Computed values

compound, space group, system, functional, result
GeSi5, C222, +1.5% biaxial strain parallel to (001), MACE-MPA-0 (machine-learned potential), "energy relative to the unstrained cell 3.564 meV/atom; mean in-plane stress, positive in tension 1.819 GPa"
Rb2SiSb2, Ibam, -, DD-r2SCANH, computed band gap 1.55 eV
MoCo3 intermetallic, I4/mmm, -, PBEsol, magnetic moment 0.40 μB per atom
CGd2N2O2, P-3m1, -0.8% biaxial strain parallel to (0001), PBEsol, strain normal to the (0001) plane 0.625 %
MnCo3Ni2 intermetallic, Amm2, -, HISS, magnetic moment 1.81 μB per atom
barium lanthanum niobium oxide BaLa2Nb2O9, I4/mmm, -, DD-RSH-CAM, onset of strong absorption (10 per μm) 5.149 eV; reflectance at 589 nm 13.14 %; refractive index at 589 nm 2.137; extinction coefficient at 589 nm 0.000; refractive index at 193 nm 2.739; extinction coefficient at 193 nm 0.611
InGaPSb, P3m1, -, PBEsol, volume 26.8 Å³ per atom
MnCo2Al2Ga2 intermetallic, P4mm, -, LDA, density of states within about 0.4 eV of the Fermi level 0.659 states/eV per atom; spin polarisation near the Fermi level -31.74 %; largest spin moment on one atom 1.378 μB